First-principles data

Calculations on a 2D sheet of Zr2HfSeS5 with PBE yield an E_vac − E_CBM of 5.19 eV. Calculations on alpha-V2O5(010) (11.6 Å thick layer) with LDA yield an E_vac − E_CBM of 5.87 eV. In experiments on V2O5 (Pmmn), the electron affinity is 6.46 eV. Calculations on a 2D sheet of GeBiSbTe4 with PBEsol (remark: doubtful) yield an E_vac − E_CBM of 4.27 eV. With HSEsol, we obtain for the (11-20) surface of InGaSb2 (space group P3m1) (9.1 Å film) an E_vac − E_CBM of 3.76 eV. Calculations on the (100) surface of Na4MgTe2Cl2 (space group I4/mmm) (8.8 Å film) with PBE yield an E_vac − E_CBM of 3.09 eV. Calculations on a (110)-oriented surface of roquesite (InCuS2) (5.8 Å thick layer) with PBEsol yield an E_vac − E_CBM of 4.34 eV. As measured, InCuS2 (chalcopyrite, I-42d) has an electron affinity of 4.04 eV. Calculations on a (110)-oriented surface of MgO (magnesium oxide) (11.9 Å thick layer) with PBE yield an E_vac − E_CBM of 2.57 eV. Measurements on MgO (Fm-3m) find an electron affinity of 1 eV. With PBE, we obtain for the (100) surface of In3Al2As2Sb3 (space group Imm2) (8.9 Å film) an E_vac − E_CBM of 3.97 eV.